Calculated properties

compound; system; theory; remark; per-molecule reaction energy ΔEr (from the uncoated surface and gaseous reactant, ΔEr < 0 favorable) [eV]
bare (110)-oriented NiAl surface; ordered monolayer of the carboxylic acid C7HF5O2 (R-COOH → RCOO* + ½ H2, R = pentafluorophenyl), 2.89 molecules per nm², 1 per cell; optB88-vdW on rev-vdW-DF2 geometries; not checked against measurements; -2.12
bare (10-10)-oriented GaN surface; ordered monolayer of the phosphonic acid C2H7O3P (R-PO(OH)2 → RPO3H* + H*, R = ethyl, H* on a surface anion), 2.43 molecules per nm², 2 per cell; optB88-vdW on rev-vdW-DF2 geometries; "not checked against measurements; protons moved, so the layer isn't quite the equation's product"; -5.43